Crystal & Symmetry & System & Functional & Result \\
\hline
CoAg & R$\bar{3}$m & (11$\bar{2}$0) face, 9.5 Å film & PBE & nearest-neighbor distance averaged over all atoms 2.527 Å; height difference between the highest and lowest nuclei in the film 8.503 Å; shortest interatomic contact 2.287 Å \\
NbRu$_{2}$Al & P4/mmm & (110) face, 6.5 Å film & LDA & nearest-neighbor distance averaged over all atoms 2.567 Å; height difference between the highest and lowest nuclei in the film 4.536 Å; shortest interatomic contact 2.490 Å \\
SnGeBi$_{4}$Te$_{8}$ & Cm & 2D sheet, 2 layers & PBE+D3(BJ) & nearest-neighbor distance averaged over all atoms 3.022 Å; thickness between the outermost atoms 25.20 Å; mean interlayer distance 13.89 Å \\
PbGeCSi & P3m1 & (11$\bar{2}$0) face, 5.7 Å film & PBEsol & nearest-neighbor distance averaged over all atoms 2.070 Å; height difference between the highest and lowest nuclei in the film 4.664 Å; shortest interatomic contact 1.767 Å \\
Ga3P2As & P3m1 & (11-20) surface, 7.7 Å film & LDA & nearest-neighbor distance averaged over all atoms 2.328 Å; height difference between the highest and lowest nuclei in the film 6.497 Å; shortest interatomic contact 2.300 Å \\
InAl$_{2}$PAs$_{2}$ & I$\bar{4}$m2 & (100) face, 6.1 Å film & PBEsol & nearest-neighbor distance averaged over all atoms 2.444 Å; height difference between the highest and lowest nuclei in the film 4.728 Å; shortest interatomic contact 2.364 Å \\
Zn5Se2Te3 & R3m & (11-20) surface, 8.5 Å film & PBE & nearest-neighbor distance averaged over all atoms 2.532 Å; height difference between the highest and lowest nuclei in the film 7.100 Å; shortest interatomic contact 2.419 Å \\
zinc blende CoN & - & (110) face, 6.0 Å film & PBE & nearest-neighbor distance averaged over all atoms 1.786 Å; height difference between the highest and lowest nuclei in the film 4.629 Å; shortest interatomic contact 1.761 Å \\
InGaN$_{2}$ & P3m1 & (11$\bar{2}$0) face, 5.0 Å film & PBEsol & nearest-neighbor distance averaged over all atoms 1.939 Å; height difference between the highest and lowest nuclei in the film 3.615 Å; shortest interatomic contact 1.846 Å \\
BaCd$_{2}$Sb$_{2}$ & P$\bar{3}$m1 & (11$\bar{2}$0) face, 9.7 Å film & PBE & nearest-neighbor distance averaged over all atoms 3.005 Å; height difference between the highest and lowest nuclei in the film 7.667 Å; shortest interatomic contact 2.864 Å \\
Ga3As2P & I-4m2 & (100) surface, 4.0 Å film & r²SCAN & nearest-neighbor distance averaged over all atoms 2.338 Å; height difference between the highest and lowest nuclei in the film 3.484 Å; shortest interatomic contact 2.271 Å \\
CdSnP$_{2}$ & P3m1 & (11$\bar{2}$0) face, 6.2 Å film & PBEsol & nearest-neighbor distance averaged over all atoms 2.477 Å; height difference between the highest and lowest nuclei in the film 4.738 Å; shortest interatomic contact 2.400 Å \\
BiSeCl & Pnma & (001) face, 11.2 Å film & PBEsol & nearest-neighbor distance averaged over all atoms 2.798 Å; height difference between the highest and lowest nuclei in the film 10.74 Å; shortest interatomic contact 2.687 Å \\
CdMnCl$_{4}$ & C2/m & 2D sheet, 2 layers & rev-vdW-DF2 & nearest-neighbor distance averaged over all atoms 2.559 Å; thickness between the outermost atoms 8.740 Å; mean interlayer distance 5.857 Å \\
FeNi2 & I4/mmm & (001) surface, 21.2 Å film & PBE & nearest-neighbor distance averaged over all atoms 2.489 Å; height difference between the highest and lowest nuclei in the film 19.30 Å; shortest interatomic contact 2.456 Å \\
hcp Ru & P63/mmc & (11-20) surface, 5.4 Å film & PBE & nearest-neighbor distance averaged over all atoms 2.540 Å; height difference between the highest and lowest nuclei in the film 3.820 Å; shortest interatomic contact 2.520 Å \\
AgCuIn$_{4}$ & I422 & (100) face, 10.3 Å film & PBE & nearest-neighbor distance averaged over all atoms 2.778 Å; height difference between the highest and lowest nuclei in the film 8.811 Å; shortest interatomic contact 2.736 Å \\
osbornite (TiN) & - & (001) face, 10.6 Å film & PBE & nearest-neighbor distance averaged over all atoms 2.081 Å; height difference between the highest and lowest nuclei in the film 8.630 Å; shortest interatomic contact 2.011 Å \\
RbO & Immm & (100) face, 8.3 Å film & r²SCAN & nearest-neighbor distance averaged over all atoms 2.125 Å; height difference between the highest and lowest nuclei in the film 6.240 Å; shortest interatomic contact 1.517 Å \\
WMo & Imma & (010) face, 6.7 Å film & PBEsol & nearest-neighbor distance averaged over all atoms 2.658 Å; height difference between the highest and lowest nuclei in the film 4.302 Å; shortest interatomic contact 2.654 Å \\
RbHg$_{2}$ & Imma & (100) face, 10.6 Å film & PBEsol & nearest-neighbor distance averaged over all atoms 3.242 Å; height difference between the highest and lowest nuclei in the film 7.988 Å; shortest interatomic contact 3.012 Å \\
Al$_{4}$C$_{2}$Si & R$\bar{3}$m & (11$\bar{2}$0) face, 8.9 Å film & PBE & nearest-neighbor distance averaged over all atoms 2.049 Å; height difference between the highest and lowest nuclei in the film 8.073 Å; shortest interatomic contact 1.921 Å \\
wurtzite CdS & P6$_{3}$mc & (10$\bar{1}$0) face, 3.6 Å film & r²SCAN & nearest-neighbor distance averaged over all atoms 2.460 Å; height difference between the highest and lowest nuclei in the film 1.707 Å; shortest interatomic contact 2.460 Å \\
Sc$_{3}$InN$_{4}$ & I4/mmm & (100) face, 9.0 Å film & r²SCAN & nearest-neighbor distance averaged over all atoms 2.210 Å; height difference between the highest and lowest nuclei in the film 6.941 Å; shortest interatomic contact 2.182 Å \\